Within r²SCAN, a (021) slab of ErMnO3 (No. 62) is found to have a surface energy of 1.48 J/m2. A (211) slab of Ta2Si (No. 140) was studied in r²SCAN, where its surface energy equals 2.72 J/m2. Within r2SCAN+rVV10, a (102) slab of AgCu2SbTe4 (No. 82) is found to have a surface energy of 0.38 J/m2. Within r²SCAN, a (131) slab of Mg2SiO4 (No. 36) is found to have a surface energy of 0.93 J/m2. Within r2SCAN+D4, a (101) slab of C12TeF10 (No. 4) is found to have a surface energy of 0.10 J/m2. Within r²SCAN, a (001) slab of CsNaS (No. 129) is found to have a surface energy of 0.14 J/m2. When CdO (Fm-3m) is measured, the mean surface energy is 0.5 J/m² (rough surface enthalpy from heat of dissolution of powder, heat of solution calorimetry). A (100) slab of monteponite (CdO) was studied in r²SCAN, where its surface energy equals 0.77 J/m2. The (121) surface of Zr3S (P42/n) was studied in r²SCAN, where its surface energy equals 1.53 J/m2. A (001) slab of Li4RuH5 (No. 87) was studied in r²SCAN, where its surface energy equals 0.65 J/m2. When Se (P3121) is measured, the mean surface energy is 0.291 J/m² (sessile drop). The (01-11) surface of trigonal Se (P3121) was studied in r2SCAN+rVV10, where its surface energy equals 0.26 J/m2. Within r2SCAN+U, a (110) slab of CaVSi2O6 (No. 15) is found to have a surface energy of 1.19 J/m2. Within r²SCAN, a (101) slab of VH2 (No. 139) is found to have a surface energy of 1.00 J/m2.